First-principles data

formula & case & functional & remark & energy change on desorption of the etch product [eV] \\
\hline
amorphous Al2O3 film surface carrying 7.2 fluorine atoms per nm² & reaction AlCl3* → Al vacancy + AlCl3(g) at a top Al atom (originally bonded to 2 O and 2 F), 1.11 nm² surface cell & ωB97M-V//r²SCAN+rVV10 & not checked against measurements; a state may be metastable; one patch of a glass that a learned potential made; the surface is metastable, as it has a lower form & 2.13 \\